We ran rev-vdW-DF2 on Nb interstitial inside the layer of free-standing monolayer 2H-WS₂ and found that its favored charge state with the Fermi energy at the gap centre is 0.00 e.
When substitutional Pb on the Ga site in freestanding GaS monolayer is calculated with HSE06, the favored charge state with the Fermi energy at the gap centre is 1 e, the upper end of the range of stable charges is 1 e and the lower end of the range of stable charges is -1 e.
When Re interstitial inside the layer of free-standing monolayer 2H-WSe₂ is calculated with r²SCAN+rVV10 (remark: its charges may be different centres), the favored charge state with the Fermi energy at the gap centre is 0.00 e.
We ran HSE06 on Sn adsorbed on free-standing monolayer 1T-HfS₂ and found that its favored charge state with the Fermi energy at the gap centre is 2 e, its upper end of the range of stable charges is 2 e and its lower end of the range of stable charges is 0.00 e.